Computed values

At the TASK level, hydrogen interstitial near the interface between orthorhombic Hf$_{0.5}$Zr$_{0.5}$O$_{2}$(100) and amorphous SiO$_{2}$ (2.7 Å into the amorphous SiO2 from interface 2, bonded to 1 O at charge +1, bonded to 1 Si + 1 Zr at charge -1) (remark: one site in one model; one charge is only metastable; its depth differs with its charge; the same calculation in HSE06 missed its lab check) shows a transition level above valence band of orthorhombic Hf0.5Zr0.5O2 (+1/0) of 6.13 eV.